[LDA] Sn6Ge2Te3Se5 [I4/mmm, tetragonal] (remark: doubtful: it includes the strain energy of another functional's geometry): ΔH_mix relative to Sn3GeTe4 (P4/mmm) and Sn3GeSe4 (P4/mmm) = 14.22 meV per atom